| crystal | case | method | remark | isotropic ¹³C hyperfine coupling constant [MHz] | ¹³C anisotropic hyperfine parameter b (A∥ = a + 2b) [MHz] | net spin within the atom's Voronoi cell [electrons] |
|---|---|---|---|---|---|---|
| 4H-SiC | (P_C + P_Si) complex, 4H polytype, charge +1, spin 1/2, on the hexagonal site of C and the quasi-cubic site of Si, about Cs symmetry, nucleus: C with 1 P at 1.80 Å and 3 Si at 1.90 to 1.91 Å, 1.8 Å from the atom with the most spin | DD-PBE0 on HSE06 geometries | this charge is never the stable one | 63.3 | 1.23 | 0.034 |